Computed values

ZnO [F-43m], +3% biaxial strain in the (111) plane, other dimensions held by DFT-PBEsol -> E(ε) − E(0) 18.43 meV/atom, avg. in-plane stress (+ = tension) 9.042 GPa
intermetallic Ta$_{2}$Co [I4/mcm, #140], keeping the Ta$_{2}$Si lattice by DFT-PBEsol -> average nearest-neighbor distance ⟨d$_{NN}$⟩ 2.589 Å, average distance from the Co site to its 10 nearest neighbors 2.603 Å
hafnium molybdenum titanium nitride (HfMoTi$_{2}$N$_{4}$) [P4mm, #99] by DFT-PBEsol -> C$_{33}$ 627.2 GPa, C$_{44}$ 86.06 GPa, Poisson's ratio (Voigt–Reuss–Hill average) 0.294, speed of sound (longitudinal, polycrystalline) 7.453 km s⁻¹, transverse wave speed c$_{T}$ in a polycrystalline solid 4.024 km s⁻¹, Debye characteristic temperature from elastic data 620.0 K
hafnium tantalum carbide (HfTaC$_{2}$) [P4/mmm, #123] by DFT-PBEsol -> C$_{13}$ 111.8 GPa, C$_{33}$ 686.5 GPa, C$_{44}$ 193.2 GPa, isotropically averaged Drude plasma energy 6.555 eV, intraband plasma energy for polarisation parallel to the basal plane 6.402 eV, unscreened plasma frequency along c 6.851 eV